Computed values

HSE06 on r2SCAN geometries run on reduced-density amorphous InGaZnO₄ (ρ = 5.24 g cm⁻³), O atom (bonded to 2 In and 1 Ga; to 1 In, 1 Ga and 1 Zn without the defect; 3.23 Å from the defect) at an O vacancy holding one H (charge +1; as H on metal; the missing O was bonded to 2 In and 2 Zn; nearest metals In at 2.2 Å, Zn at 2.3 Å, Zn at 3.2 Å, In at 3.3 Å and Ga at 3.5 Å) (remark: such values missed their lab check; a learned potential made the glass; includes a lasting rearrangement of the glass) finished: NQCC C_Q for ¹⁷O = 4.70 MHz